Computed values

Crystal  Symmetry  Theory  Remark  Formation energy [eV atom⁻¹]
CsRbLi2BrCl3  #8  rSCAN  doubtful: it includes the strain energy of another functional's geometry  -2.1
Mg2Cd2S3Se  #160  SOGGA  -  -0.9
RbMgP3O6  R3  r2SCAN+D3(BJ)-ATM  -  -2.1
Y5GaN6  #10  r²SCAN  -  -1.6